First-principles data

[r²SCAN] FeHf4S8 [C2/m]: magnitude of ms(Fe) with SOC = 2.99 μB
[r²SCAN] MgHfCo₂ [P4/mmm, #123]: magnitude of ms(Co) with SOC = 1.25 μB